Simulation summary

AgMg2InSe4 in Cm, (100) surface | r2SCAN meta-GGA (remark: may be polar) | surface energy per unit area: 0.46 J/m^2
tetragonal Zr₄CoCu in P4/mcc, no. 124, (101) surface plane | r2SCAN meta-GGA | surface energy per unit area: 1.80 J/m^2
Ca5Si3 in I4/mcm, (103) surface | r2SCAN meta-GGA | surface energy per unit area: 0.92 J/m^2
cubic DyAl in Pm-3m, no. 221, (310) surface plane | r2SCAN meta-GGA | surface energy per unit area: 1.39 J/m^2